First-principles data

Hg-Bi compound Hg8Bi [P-1], (11-2) surface by r²SCAN+rVV10 => surface formation energy 0.41 J m-2
Tl2P2S6 [Immm], (010) surface by r²SCAN+rVV10 => surface formation energy 0.27 J m-2
perovskite CaRhO3 [Pnma], (010) surface by r2SCAN => surface formation energy 1.39 J m-2
potassium lithium telluride KLiTe [P4/nmm], (001) surface by r²SCAN+rVV10 => surface formation energy 0.23 J m-2
calcium iridium fluoride CaIrF6 [R-3], (01-12) surface by r2SCAN => surface formation energy 0.32 J m-2
indium aluminum phosphide In3AlP4 [P-43m], (210) surface by r2SCAN => surface formation energy 1.04 J m-2
Li-Cd-In compound Li3Cd2In3 [R3m], (01-18) surface by r²SCAN+rVV10 => surface formation energy 0.60 J m-2
aluminate sodalite Ca4Al6O12Te, (310) surface by r2SCAN (remark: perhaps lowered by a distortion) => surface formation energy 1.43 J m-2